PBEsol ΔSCF on r2SCAN+rVV10 geometries run on bare Cu(111), surface Cu atom (bonded to 9 Cu, and to N of the adsorbate; 0.2 Å above the adsorbate-free surface's top heavy atom; one of 2 alike) beside the adsorbed product of the step Ti(NMe2)4 → Ti(NMe2)3* + NMe2*, coverage 1.14 per nm² (remark: its lab check passed, but had no case like this; the product may have lower forms) finished: Cu 2p3/2 core-level binding energy relative to EF (calibrated against one experimental peak) = 932.47 eV, Cu 2p3/2 binding energy shift relative to the substrate peak = -0.34 eV